Simulation summary

Formula & Symmetry & Functional & Remark & Bulk modulus [GPa] & expt. \\
\hline
In1 Zn2 Zr3 & P4/mmm & MACE-MPA-0 (machine-learned potential) & - & 94 & - \\
As2 Ca1 La1 Pd2 & P$\bar{3}$m1 & HSE06 hybrid DFT & - & 84 & - \\
Ba1 Cd2 La4 O10 Sr1 & I422 & SevenNet-l3i5+D3(BJ) (machine-learned potential) & - & 91 & - \\
Ba1 Cu1 Si1 Zn1 & R3m & PET-MAD-S 1.6 (machine-learned potential) & - & 59 & - \\
Al1 Ca1 S4 Tl1 & Cmcm & GGA-PBEsol & - & 53 & - \\
Mg1 Pb2 Sn1 Te4 & C2/m & GGA-PBEsol & - & 46 & - \\
Ag1 Ta2 & P4/nmm & EAM (force field) & doubtful: it relaxed to a cell whose proportions differ from the given one's by over 8% & 147 & - \\
Cd2 Mg3 Te6 Zn1 & P$\bar{4}$m2 & PET-OMat-S (machine-learned potential) & - & 36 & - \\
Mo1 N4 Sc2 & Fddd & MACE-MPA-0+D3(BJ) (machine-learned potential) & - & 142 & - \\
Ir2CuAl6 & P-3m1 & PET-OMAD-S (machine-learned potential) & - & 112 & - \\
Cu1 Ge1 Si1 Ti1 & P4/nmm & HSE06 hybrid DFT & - & 135 & - \\
O6 Pb1 Sc2 Ti1 & R3 & GGA-PBEsol & - & 158 & - \\
HfPb2GeO8 & Cmm2 & r2SCAN meta-GGA & - & 189 & - \\
zinc-blende indium monophosphide & F$\bar{4}$3m & AFQMC & - & 77 & bulk modulus 72.5 GPa \\
F10 Mo1 W1 & P$\bar{1}$ & rVV10 & - & 19 & - \\
Hg3 Mg1 Te5 Zn1 & R3m & PET-OMat-S (machine-learned potential) & - & 34 & - \\
Co4 Nb1 Rh1 & F$\bar{4}$3m & PET-OMat-S (machine-learned potential) & - & 196 & - \\
Li1 Ru1 Sb1 Ti1 & F$\bar{4}$3m & optPBE-vdW & - & 135 & - \\
In7 P1 Sb6 & I$\bar{4}$m2 & PET-OMAD-S (machine-learned potential) & - & 45 & - \\
Cl1 Mg1 P1 Sr1 & P3m1 & GGA-PBEsol & - & 45 & - \\
Cu1 Mg2 Sc2 & I4/mmm & GGA-PBEsol & - & 57 & - \\
As1 Ni1 Se1 & Pmn2$_1$ & SevenNet-0 (machine-learned potential) & - & 87 & - \\
As4 Be1 Ge1 Si1 Zn1 & I$\bar{4}$ & HSE06 hybrid DFT & - & 77 & - \\
Li1 Lu3 Na2 S6 & C2/m & GGA-PBEsol & - & 52 & - \\